Calculated properties

Task: estimate the G0W0@r2SCAN result for ScAlO3 perovskite (Pnma).
Answer: calculated smallest direct gap from G0W0 with spin-orbit coupling 7.82 eV and calculated minimum direct gap minus fundamental gap from G0W0 with spin-orbit coupling 0.15 eV

Q: What does r2SCAN0 give for Y4Zr3O12 (P-1) (remark: without LO-TO splitting)?
A: The maximum zone-center phonon frequency (no LO-TO splitting) is 743 cm⁻¹.

Q: What does DFT-r2SCAN give for Sc5SbTe5 (No. 8)?
A: The cell volume per atom is 27.4 A^3/atom.

Q: What does DFT-r2SCAN give for RuO2 (No. 141)?
A: The shear modulus is 66 GPa and the E-modulus is 178 GPa.